According to r²SCAN+D3(BJ)-ATM, a (010)-oriented RuPSe surface (P2$_1$/c, No. 14) (thickness t = 5.9 Å) has an E$_{surf}$ of 1.44 J/m².
At the PET-MAD-S 1.6+D3(BJ) (machine-learned potential) level, a (010)-oriented Ba$_2$CaS$_3$ surface (Immm, No. 71) (thickness t = 12.3 Å) shows an E$_{surf}$ of 0.48 J/m².
According to HISS, a (110)-oriented LiNi$_2$Si surface (Fm-3m, No. 225) (thickness t = 7.7 Å) (remark: doubtful: it includes the strain energy of another functional's geometry) has an E$_{surf}$ of 1.30 J/m².
According to HSE, a (010)-oriented SrAuSbTe$_3$ surface (P2$_1$/m, No. 11) (thickness t = 4.4 Å) has an E$_{surf}$ of 0.25 J/m².
According to GGA-PBEsol, a (001)-oriented Rb$_2$CdO$_2$ surface (Pbcn, No. 60) (thickness t = 12.6 Å) has an E$_{surf}$ of 0.37 J/m².
According to GGA-PBEsol, a (110)-oriented IrRhZnSn surface (F-43m, No. 216) (thickness t = 4.4 Å) has an E$_{surf}$ of 1.54 J/m².
At the LDA level, a (11-20)-oriented InBi surface (P-6m2, No. 187) (thickness t = 15.4 Å) (remark: doubtful: it includes the strain energy of another functional's geometry) shows an E$_{surf}$ of 0.43 J/m².
At the rev-vdW-DF2 level, the (110) surface of LaYAgAl (P4mm) (7.6 Å film) (remark: doubtful: it includes the strain energy of another functional's geometry) shows an E$_{surf}$ of 1.12 J/m².
According to r²SCAN, a (11-20)-oriented ordered Ta$_2$Ga$_{0.5}$Al$_{0.5}$C surface (P-6m2, No. 187) (thickness t = 4.6 Å) has an E$_{surf}$ of 2.73 J/m².
According to r²SCAN+SOC, a (10-10)-oriented MgLaPd$_2$Ge$_2$ surface (P-3m1, No. 164) (thickness t = 7.5 Å) has an E$_{surf}$ of 1.43 J/m².
At the HSE12 level, a (010)-oriented CsK$_2$Cl$_3$ surface (Immm, No. 71) (thickness t = 9.8 Å) (remark: doubtful: it includes the strain energy of another functional's geometry) shows an E$_{surf}$ of 0.09 J/m².
At the SOGGA level, a (11-20)-oriented NaYTl$_2$Cl$_6$ surface (R-3, No. 148) (thickness t = 11.3 Å) (remark: doubtful: it includes the strain energy of another functional's geometry) shows an E$_{surf}$ of 0.25 J/m².
According to GGA-PBEsol, the (111) surface of Ni6In2N (Fm-3m) (4.3 Å film) has an E$_{surf}$ of 1.47 J/m².
According to LDA, a (110)-oriented CaLaCuGa surface (F-43m, No. 216) (thickness t = 12.8 Å) (remark: doubtful: it includes the strain energy of another functional's geometry) has an E$_{surf}$ of 0.91 J/m².
At the PBEsol+D3 level, the (110) surface of SrGaP (Pnma) (7.7 Å film) (remark: doubtful: it includes the strain energy of another functional's geometry) shows an E$_{surf}$ of 1.06 J/m².
According to r²SCAN, a (11-20)-oriented Ti$_3$VAl$_2$N$_2$ surface (P3m1, No. 156) (thickness t = 7.3 Å) has an E$_{surf}$ of 2.37 J/m².
At the PET-OMat-S (machine-learned potential) level, a (100)-oriented Bi$_2$O$_2$S surface (Pnnm, No. 58) (thickness t = 3.8 Å) shows an E$_{surf}$ of 0.28 J/m².
At the MACE-MPA-0 (machine-learned potential) level, the (110) surface of RhNi4Al5 (P4/mmm) (8.2 Å film) shows an E$_{surf}$ of 1.57 J/m².
At the LDA level, a (100)-oriented Mg$_2$Rh$_2$Si surface (P4/mbm, No. 127) (thickness t = 9.1 Å) (remark: doubtful: it includes the strain energy of another functional's geometry) shows an E$_{surf}$ of 2.08 J/m².
According to r²SCAN, the (110) surface of Hf2CN (P4/nmm) (11.4 Å film) has an E$_{surf}$ of 1.76 J/m².
At the HISS level, a (010)-oriented ordered GaP$_{0.5}$Sb$_{0.5}$ surface (C2/m, No. 12) (thickness t = 3.7 Å) (remark: doubtful: it includes the strain energy of another functional's geometry) shows an E$_{surf}$ of 0.36 J/m².
According to SevenNet-l3i5 (machine-learned potential), the (100) surface of Fe3Co (P4/nmm) (8.4 Å film) has an E$_{surf}$ of 2.79 J/m².
According to HSE, a (100)-oriented ordered In$_{0.8}$Ga$_{0.2}$P surface (I-4m2, No. 119) (thickness t = 8.2 Å) has an E$_{surf}$ of 0.69 J/m².
According to LDA, the (11-20) surface of Cd2Zn3S2Se3 (R3m) (8.0 Å film) (remark: doubtful: it includes the strain energy of another functional's geometry) has an E$_{surf}$ of 0.45 J/m².
According to r²SCAN, a (010)-oriented Sc$_5$TiAs$_6$ surface (C2/m, No. 12) (thickness t = 11.4 Å) has an E$_{surf}$ of 1.42 J/m².
According to PET-OMat-S (machine-learned potential), the (101) surface of Nb4GaSb2 (I4/mcm) (8.9 Å film) has an E$_{surf}$ of 1.53 J/m².
At the EAM (force field) level, the (010) surface of CoPt3Ni2 (C2/m) (8.0 Å film) shows an E$_{surf}$ of 2.61 J/m².
At the GGA-PBEsol level, a (11-20)-oriented BeZn$_4$S$_5$ surface (R3m, No. 160) (thickness t = 3.7 Å) shows an E$_{surf}$ of 0.41 J/m².
According to OFR2, the (110) surface of M-YTaO4 (C2/c) (14.2 Å film) (remark: doubtful: it includes the strain energy of another functional's geometry) has an E$_{surf}$ of 1.23 J/m².
According to GGA-PBEsol, a (11-20)-oriented HfV$_3$In$_2$C$_2$ surface (P3m1, No. 156) (thickness t = 4.6 Å) has an E$_{surf}$ of 2.22 J/m².
At the LDA level, the (100) surface of K2CdGeO4 (I-4) (14.7 Å film) (remark: doubtful: it includes the strain energy of another functional's geometry) shows an E$_{surf}$ of 0.62 J/m².
According to PET-OMat-S (machine-learned potential), a (10-10)-oriented Zr$_2$RuGa$_3$ surface (P6$_3$/mmc, No. 194) (thickness t = 9.0 Å) has an E$_{surf}$ of 1.36 J/m².